Within HSE06 on r2SCAN+rVV10 geometries, GaN in the B4 (wurtzite) structure ((0001) film, +1% epitaxial strain) (remark: this method missed its lab check) is found to have a computed band gap of 3.1 eV.

α-PbO$_2$-type TiO$_2$ with 1 Be and 2 Sb both substituting for Ti per 8 formula units (lowest in energy of the arrangements tried, cell shape and volume relaxed, space group P1) was studied in HSE06 on r2SCAN+rVV10 geometries (remark: not checked against measurements; the α-PbO2-type cell is partly reconstructed; the α-PbO2-type cell's phonons weren't tested), where its computed band gap equals 4.0 eV.

Within HSE06 on r2SCAN+rVV10 geometries, NaCl-type GaN with Y substituting 16.7% of the cations (fully relaxed Ga$_{40}$Y$_8$N$_{48}$ supercell, one special quasi-random structure) (remark: this method missed its lab check) is found to have a computed band gap (counting any defect levels) of 2.5 eV.

a rutile (001) TiO$_2$/ZrO$_2$ SL (I$\bar{4}$ phase, 2/2 cation-layer periodicity, no external stress) was studied in DD-PBE0 on r2SCAN+rVV10 geometries (remark: not checked against measurements), where its computed band gap equals 3.9 eV.

Within HSE06 on r2SCAN+rVV10 geometries, a 180° ferroelectric domain wall lying in the (21$\bar{3}$0) plane of wurtzite BN (IDB* with kinks 2.5 u.c. apart, migration step = shift of the existing kinks, +2% biaxial strain ⊥ c) (remark: not checked against measurements; small changes of the gap are unreliable) is found to have a computed band gap (of a single domain, on the supercell's k-mesh) of 6.7 eV, a computed band gap (with the walls, on the supercell's k-mesh) of 6.7 eV, a valence band maximum relative to that of a single domain of -0.01 eV and a CBM relative to the single-domain CBM of 0.02 eV.

antipolar orthorhombic (Pbca) ZrO2 with La on 6.25% of the cation sites and Ta on 6.25% of the cation sites (stress-free, one quasi-random Zr28La2Ta2O64 cell) was studied in HSE06 on r2SCAN+rVV10 geometries (remark: not checked against measurements), where its computed band gap (counting any defect levels) equals 5.1 eV.

Within HSE06 on r2SCAN+rVV10 geometries, wurtzite AlN with Mg on 16.7% of the cation sites and Ta on 8.33% of the cation sites ((0001) film at -1% biaxial strain, one quasi-random Al36Mg8Ta4N48 cell, lowest unconstrained path found for polarization reversal in 48 formula units) is found to have a computed band gap (at the transition state) of 3.0 eV.

antipolar orthorhombic Hf$_{0.5}$Zr$_{0.5}$O$_2$ (Pbca) with 3.12 cat.% Y, 3.12 cat.% Gd and charge-compensating oxygen vacancies (1.56% of O sites) (fully relaxed Hf$_{15}$Zr$_{15}$YGdO$_{63}$ supercell, one special quasi-random structure) was studied in r2SCAN (remark: not checked against measurements; 4f levels left out), where its computed band gap (counting any defect levels) equals 4.0 eV.

Within HSE06 on r2SCAN+rVV10 geometries, double-layer α-In$_2$Se$_3$ with an AcBbA lower layer (4-fold side up) and a BcCaB upper layer (4-fold side down) (-1% in-plane biaxial strain, sites labeled bottom to top, uppercase for anions and lowercase for cations) (remark: not checked against measurements; a layer's own planes slip at some shifts, so it may keep its form only by symmetry) is found to have a computed band gap of 1.3 eV.

Within HSE06 on r2SCAN+rVV10 geometries, polar o-HfO$_2$ with 3.12% of the cations replaced by Ba and 1.56% of the O sites left vacant as compensation ((001) film, 0% epitaxial strain, one Hf$_{31}$BaO$_{63}$ SQS supercell) (remark: not checked against measurements) is found to have a computed band gap (counting any defect levels) of 5.6 eV.

CaTiO$_3$ crystallized in a perovskite lattice (P21/c phase, (111) film, biaxial strain of -2%) was studied in DD-PBE0 on r2SCAN+rVV10 geometries (remark: not checked against measurements), where its computed band gap equals 3.9 eV.

B-doped wurtzite GaN with B on 4.17% of cation sites ((0001) film, +2% biaxial strain, one Ga$_{46}$B$_2$N$_{48}$ SQS, lowest-barrier unconstrained switching path found, 48 f.u.) was studied in HSE06 on r2SCAN+rVV10 geometries, where its computed band gap (at the transition state) equals 3.0 eV.